Calculated properties

According to DFT-r2SCAN, tetragonal NaRh2GeAs in #107 has a Rh 4d electron count per atom (filled states) of 8.3, a band center ε_4d − EF of occupied Rh states of -3.02 eV, a Ge 4s electron count per atom (filled states) of 1.5, a band center ε_4s − EF of occupied Ge states of -8.98 eV, a Ge 4p electron count per atom (filled states) of 2.7 and a band center ε_4p − EF of occupied Ge states of -3.75 eV.
At the DFT-r2SCAN level, orthorhombic VCrP2 in #26 shows a V 3d electron count per atom (filled states) of 4.0, a band center ε_3d − EF of occupied V states of -2.10 eV, a Cr 3d electron count per atom (filled states) of 5.0, a band center ε_3d − EF of occupied Cr states of -2.48 eV, a P 3p electron count per atom (filled states) of 3.8 and a band center ε_3p − EF of occupied P states of -3.80 eV.
At the r2SCAN+U level, Cr3O4 in I41/amd shows a Cr 3d electron count per atom (filled states) of 4.2, an occupied Cr 3d band center relative to the valence band maximum of -2.88 eV, an O 2p electron count per atom (filled states) of 5.0 and an occupied O 2p band center relative to the valence band maximum of -5.08 eV.
According to DFT-r2SCAN, tetragonal La2Ni3Sb4 in #115 has a Sb 5s electron count per atom (filled states) of 1.6, a band center ε_5s − EF of occupied Sb states of -9.96 eV, a Sb 5p electron count per atom (filled states) of 3.5 and a band center ε_5p − EF of occupied Sb states of -3.48 eV.
According to DFT-r2SCAN, trigonal CdPtSbO6 in #163 has a Sb 5p electron count per atom (filled states) of 1.0, a band center ε_5p − EF of occupied Sb states of -5.05 eV, an O 2p electron count per atom (filled states) of 5.0 and a band center ε_2p − EF of occupied O states of -3.20 eV.
According to DFT-r2SCAN, monoclinic La3Tc2O10 in #12 has an O 2p electron count per atom (filled states) of 4.7 and an occupied O 2p band center relative to the valence band maximum of -3.46 eV.
According to DFT-r2SCAN, tetragonal Zr2Pd2In in #136 has an In 5p electron count per atom (filled states) of 2.4 and a band center ε_5p − EF of occupied In states of -2.58 eV.
At the DFT-r2SCAN level, CeFe2Al10 in Cmcm shows an Al 3p electron count per atom (filled states) of 2.1 and a band center ε_3p − EF of occupied Al states of -4.07 eV.
According to r2SCAN+rVV10, C8H20NiO4P2S4 in P21/c has a Ni 3d electron count per atom (filled states) of 8.8, an occupied Ni 3d band center relative to the valence band maximum of -0.96 eV, a H 1s electron count per atom (filled states) of 0.7, an occupied H 1s band center relative to the valence band maximum of -5.85 eV, a C 2p electron count per atom (filled states) of 3.0 and an occupied C 2p band center relative to the valence band maximum of -5.95 eV.
At the DFT-r2SCAN level, orthorhombic Y2PdSn in #38 shows a Sn 5p electron count per atom (filled states) of 3.2 and a band center ε_5p − EF of occupied Sn states of -2.16 eV.
According to DFT-r2SCAN, tetragonal CaCoIrGe2 in #119 has a Co 3d electron count per atom (filled states) of 8.0, a band center ε_3d − EF of occupied Co states of -1.63 eV, an Ir 5d electron count per atom (filled states) of 8.2, a band center ε_5d − EF of occupied Ir states of -3.36 eV, a Ge 4s electron count per atom (filled states) of 1.5 and a band center ε_4s − EF of occupied Ge states of -9.44 eV.
According to r2SCAN+rVV10, monoclinic Cs3La2CeS6 in #12 has a Cs 5p electron count per atom (filled states) of 6.0, an occupied Cs 5p band center relative to the valence band maximum of -9.56 eV, a La 5d electron count per atom (filled states) of 1.7, a La 4f electron count per atom (filled states) of 0.2, an occupied La 4f band center relative to the valence band maximum of -2.44 eV and a Ce 5d electron count per atom (filled states) of 1.7.
At the DFT-r2SCAN level, monoclinic LiCaMoO4Cl in #11 shows a Mo 4d electron count per atom (filled states) of 3.4, an occupied Mo 4d band center relative to the valence band maximum of -3.37 eV, an O 2p electron count per atom (filled states) of 4.9, an occupied O 2p band center relative to the valence band maximum of -1.66 eV, a Cl 3p electron count per atom (filled states) of 5.8 and an occupied Cl 3p band center relative to the valence band maximum of -1.04 eV.
According to DFT-r2SCAN, monoclinic SrPdGa11 in #12 has a Pd 4d electron count per atom (filled states) of 9.2, a band center ε_4d − EF of occupied Pd states of -3.95 eV, a Ga 4s electron count per atom (filled states) of 1.2, a band center ε_4s − EF of occupied Ga states of -5.73 eV, a Ga 4p electron count per atom (filled states) of 2.0 and a band center ε_4p − EF of occupied Ga states of -4.06 eV.
According to DFT-r2SCAN, hexagonal AgAuCr2Se4 in #187 has a Se 4p electron count per atom (filled states) of 4.6 and an occupied Se 4p band center relative to the valence band maximum of -3.27 eV.
At the DFT-r2SCAN level, tetragonal CePtGa3 in #107 shows a Ga 4s electron count per atom (filled states) of 1.1, a band center ε_4s − EF of occupied Ga states of -6.54 eV, a Ga 4p electron count per atom (filled states) of 2.1 and a band center ε_4p − EF of occupied Ga states of -3.23 eV.